Computed values

HSE06 gives Pb2LuTaO6 [R3] a calculated band gap of 4.13 eV.
r2SCAN+rVV10 predicts that the (110) facet of zinc blende boron arsenide has a surface energy of 1.81 J/m2.
r2SCAN gives RbAlSi7P2 [P21/m] (temperature: 300) a lattice thermal conductivity along c at 300 K by the Boltzmann equation in r2SCAN of 2.98 W/(m K).
r2SCAN+rVV10 predicts that the (102) facet of LaZnSbO [P4/nmm] has an ionization energy of 3.50 eV.